Calculated properties

compound; symmetry; system; method; net magnetic moment [μB per atom]
cubic Laves phase YNi2; -; with the same lattice as CmNi2; LDA (VWN); 0.0
Hf2FeRh; P4/mmm, #123; -; DFT-r2SCAN; 0.2